Simulation summary

formula; space group; system; method; average outward displacement of the defect's nearest neighbors [Å]; maximum host-atom displacement Δr_max [Å]
Cu2GaAlO4 (copper gallium aluminum oxide); P-3m1; neutral Ga vacancy (V_Ga), 32-atom cell; PBE; 0.118; 0.127
AgAl intermetallic; P-6m2; neutral Al vacancy (V_Al), 36-atom cell; LDA; -0.037; 0.071
AlF3 (aluminum fluoride); Pm-3m; neutral F vacancy (V_F), 32-atom cell; r2SCAN; -0.029; 0.029
Hf2GaSb3; P-4m2; neutral Hf vacancy, 24-atom cell; r2SCAN; -0.090; 0.522